Calculated properties

[DFT-PBEsol] Fe2CoNi (space group P4/mmm), -4.5% biaxial strain in the (110) plane: average DOS within approximately ±0.2 eV of the Fermi level = 1.047 states/eV per atom, mean Fermi velocity ⟨v_F⟩ = 2.561 10⁵ m/s, electron spin polarization in an energy window around E_F = -68.46 %, maximum spin magnetic moment on a single atom = 2.573 μ_B, mean in-plane stress (negative in compression) = -24.94 GPa
[PBEsol+U] rhombohedral Bi₂RuAlO₆ (space group R3̄m), cell parameters taken from Bi₂RuFeO₆: average DOS within approximately ±0.2 eV of the Fermi level = 0.338 states/eV per atom, electron spin polarization in an energy window around E_F = -91.99 %, maximum spin magnetic moment on a single atom = 0.799 μ_B
[SG4] cubic TiMn₄Al (space group F4̄3m): average DOS within approximately ±0.2 eV of the Fermi level = 1.299 states/eV per atom
[hybrid DFT (HSE06)] orthorhombic Fe₄CoNi₂ (space group Fmm2): average DOS within approximately ±0.2 eV of the Fermi level = 0.323 states/eV per atom, electron spin polarization in an energy window around E_F = -35.05 %, maximum spin magnetic moment on a single atom = 3.048 μ_B